Calculated properties

Q: What does r2SCAN give for CuAsO3(0001) surface in R-3 (outermost layer Cu, subsurface 3 O)?
A: The work function φ is 4.60 eV.

Q: What does r2SCAN give for a (010) slab of Rh2O3(II) (outermost layer O, subsurface 2 O)?
A: The work function φ is 5.54 eV.